Crystal; Space group; System; Method; Distance from the Pt atom to its nearest neighbour, Al (charge +1) [Å]; Distance from the Pt atom to its nearest neighbour, Al (charge 0) [Å]
cubic Al4Sb3As; P-43m; Pt interstitial (Pt_i), an ordered alloy; DD-RSH-CAM; 2.49; 2.49